{"formula": "zinc-blende AlSb (110)/rock-salt LiI (110) junction, fit 3", "xc": "r2SCAN+rVV10", "work of interfacial separation [J m⁻²]": 0.634, "d_min (film–substrate) [Å]": 2.78, "interface dipole barrier [eV]": 0.860}
{"formula": "orthorhombic BaTiO3 (010)/tetragonal SnO2 (110) heterojunction, fit 2", "xc": "r2SCAN+rVV10 with HSE06 band edges", "VBO (BaTiO3 − SnO2) [eV]": 0.449, "CBO (BaTiO3 − SnO2) [eV]": 1.11}
{"formula": "Pnma SrH2(001) on F-43m InP(110)", "xc": "r2SCAN+rVV10", "work of interfacial separation [J m⁻²]": 0.831, "d_min (film–substrate) [Å]": 1.85, "interface dipole barrier [eV]": -2.25}
{"formula": "fcc Pt (100) contact on tetragonal BaTiO3 (100)", "xc": "r2SCAN+rVV10 with HSE06 band edges", "remark": "this method failed a lab check: a barrier's change between two metals on one substrate", "electron Schottky barrier [eV]": 0.432, "hole Schottky barrier [eV]": 2.85}